Formula, System, Functional, Remark, ¹⁷O quadrupole coupling C_Q (eQV_zz/h) [MHz]
low-density amorphous InGaZnO₄ (5.53 g/cm³), "O atom (bonded to 1 Ga and 3 Zn; 3.95 Å from the defect) at an O vacancy (charge 0; the missing O was bonded to 1 In, 1 Ga and 1 Zn; nearest metals Ga at 1.5 Å, Zn at 1.7 Å, In at 2.1 Å, Ga at 2.8 Å and Ga at 3.3 Å)", LAK on r2SCAN geometries, such values missed their lab check; a learned potential made the glass, -3.88